Relaxed structures from a DFT study of these cases:
- a layer of atomic H on the Rh(100) surface; 10.4 H atoms/nm²
- subsurface interstitial H under the Rh(100) surface
- inward diffusion of H at the Rh(100) surface
- outward diffusion of H at the Rh(100) surface
- the transition state for diffusion of H into the Rh(100) surface

They can include metastable forms, forms that only their symmetry keeps from distorting, and reference structures, such as a clean host or a free molecule. Many lattices were held, and may come from another functional. Learned potentials proposed many of the starting structures, and made any amorphous part.

A slab (6 H and 48 Rh atoms), relaxed in rev-vdW-DF2 with the first 16 atoms held:
54
Lattice="7.6136 0 0 0 7.6136 0 0 0 23" pbc="T T F"
Rh 1.903 0 5.5
Rh 5.71 0 5.5
Rh 0 1.903 5.5
Rh 3.807 1.903 5.5
Rh 1.903 3.807 5.5
Rh 5.71 3.807 5.5
Rh 0 5.71 5.5
Rh 3.807 5.71 5.5
Rh 0 0 7.403
Rh 3.807 0 7.403
Rh 1.903 1.903 7.403
Rh 5.71 1.903 7.403
Rh 0 3.807 7.403
Rh 3.807 3.807 7.403
Rh 1.903 5.71 7.403
Rh 5.71 5.71 7.403
Rh 1.901 0.002 9.299
Rh 5.71 0.001 9.298
Rh 0 1.904 9.298
Rh 3.808 1.903 9.296
Rh 1.905 3.807 9.299
Rh 5.713 3.805 9.298
Rh 3.807 5.708 9.3
Rh 7.612 5.711 9.3
Rh 1.897 1.905 11.206
Rh 5.705 1.909 11.217
Rh 3.796 3.815 11.216
Rh 7.61 3.8 11.216
Rh 1.908 5.71 11.229
Rh 5.71 5.719 11.211
Rh 0.006 7.608 11.218
Rh 3.815 7.607 11.218
Rh 1.933 0.034 13.102
Rh 5.71 0.004 13.129
Rh 3.81 1.904 13.092
Rh 7.61 1.904 13.133
Rh 1.9 3.806 13.127
Rh 5.711 3.809 13.113
Rh 3.811 5.705 13.14
Rh 7.581 5.68 13.108
H 0.995 6.62 14.248
Rh 3.804 0.009 14.998
Rh 1.917 1.914 14.964
Rh 5.687 1.925 14.974
Rh 0.006 3.801 14.978
Rh 3.841 3.768 14.981
Rh 5.706 5.697 14.977
Rh 7.522 0.09 15.07
Rh 2.015 5.598 15.152
H 3.748 1.866 15.652
H 4.88 4.633 16.113
H 6.592 1.046 16.205
H 0.963 4.642 16.193
H 2.882 6.725 16.193

A slab (6 H and 48 Rh atoms), relaxed in rev-vdW-DF2 with the first 16 atoms held:
54
Lattice="7.6136 0 0 0 7.6136 0 0 0 23" pbc="T T F"
Rh 1.903 0 5.5
Rh 5.71 0 5.5
Rh 0 1.903 5.5
Rh 3.807 1.903 5.5
Rh 1.903 3.807 5.5
Rh 5.71 3.807 5.5
Rh 0 5.71 5.5
Rh 3.807 5.71 5.5
Rh 0 0 7.403
Rh 3.807 0 7.403
Rh 1.903 1.903 7.403
Rh 5.71 1.903 7.403
Rh 0 3.807 7.403
Rh 3.807 3.807 7.403
Rh 1.903 5.71 7.403
Rh 5.71 5.71 7.403
Rh 1.904 0.004 9.301
Rh 5.701 0 9.294
Rh 3.805 1.902 9.301
Rh 7.612 1.913 9.291
Rh 1.906 3.798 9.293
Rh 5.713 3.806 9.301
Rh 3.815 5.708 9.297
Rh 7.612 5.707 9.299
Rh 3.817 0.004 11.228
Rh 7.562 0.057 11.175
Rh 1.911 1.903 11.232
Rh 5.695 1.915 11.223
Rh 3.816 3.801 11.244
Rh 7.61 3.805 11.218
Rh 1.956 5.65 11.174
Rh 5.699 5.707 11.237
H 0.946 6.662 12.176
Rh 5.71 0 13.147
Rh 7.608 1.911 13.12
Rh 5.703 3.799 13.148
Rh 1.959 0.045 13.204
Rh 3.815 1.912 13.162
Rh 1.903 3.802 13.15
Rh 3.804 5.715 13.157
Rh 7.562 5.658 13.213
Rh 3.819 0.008 15.015
Rh 7.597 0.014 15.021
Rh 1.892 1.927 15.029
Rh 5.721 1.898 14.98
Rh 3.811 3.8 15.023
Rh 7.613 3.781 14.995
Rh 1.904 5.713 15.006
Rh 5.704 5.706 15.038
H 0.129 1.747 15.731
H 2.778 6.741 16.138
H 2.847 2.886 16.173
H 4.851 4.65 16.165
H 6.625 6.696 16.166

A slab (6 H and 48 Rh atoms), relaxed in rev-vdW-DF2 with the first 16 atoms held:
54
Lattice="7.6136 0 0 0 7.6136 0 0 0 23" pbc="T T F"
Rh 1.903 0 5.5
Rh 5.71 0 5.5
Rh 0 1.903 5.5
Rh 3.807 1.903 5.5
Rh 1.903 3.807 5.5
Rh 5.71 3.807 5.5
Rh 0 5.71 5.5
Rh 3.807 5.71 5.5
Rh 0 0 7.403
Rh 3.807 0 7.403
Rh 1.903 1.903 7.403
Rh 5.71 1.903 7.403
Rh 0 3.807 7.403
Rh 3.807 3.807 7.403
Rh 1.903 5.71 7.403
Rh 5.71 5.71 7.403
Rh 1.902 0.002 9.3
Rh 5.71 0 9.297
Rh 3.808 1.904 9.297
Rh 7.613 1.904 9.296
Rh 1.904 3.806 9.3
Rh 5.712 3.805 9.297
Rh 3.808 5.71 9.301
Rh 7.613 5.71 9.299
Rh 0.001 0.005 11.217
Rh 3.818 0.006 11.215
Rh 1.904 1.898 11.219
Rh 5.706 1.905 11.214
Rh 3.811 3.807 11.225
Rh 7.607 3.807 11.207
Rh 1.904 5.707 11.193
Rh 5.706 5.711 11.225
Rh 1.91 0.03 13.132
Rh 5.711 0.003 13.131
Rh 3.809 1.903 13.14
Rh 7.604 1.907 13.103
Rh 1.903 3.771 13.135
Rh 5.711 3.802 13.131
Rh 3.841 5.717 13.144
Rh 7.576 5.712 13.142
H 1.892 5.682 13.22
Rh 3.813 0.019 14.991
Rh 7.595 0.021 15.005
Rh 1.896 1.91 15.003
Rh 5.715 1.9 14.961
Rh 3.82 3.79 15.014
Rh 7.605 3.782 14.978
Rh 5.718 5.705 15.015
Rh 1.879 5.706 15.059
H 0.065 1.862 15.662
H 4.856 4.652 16.145
H 2.767 6.792 16.128
H 2.857 2.864 16.15
H 6.648 6.683 16.15
